DFT results

CN5Ti6 (space group C2/m, monoclinic) / optB88-vdW / calculated E_gap: 0.00 eV
ClK, slab model of the (110) surface, approximately 11 Å thick, with Na on the outermost K sites / PBE0@PBE / calculated E_gap: 5.98 eV